formula	case	theory	E_b for E_F = E_v + E_g/2 (> 0 is attractive) [eV]	E_b for n-type limit, E_F = E_c (> 0 is attractive) [eV]	E_b for neutral pair from neutral constituents (> 0 is attractive) [eV]
monoclinic HfO2	tin–yttrium complex (SnHf–YHf)	HSE06 hybrid DFT	0.09	-0.36	0.25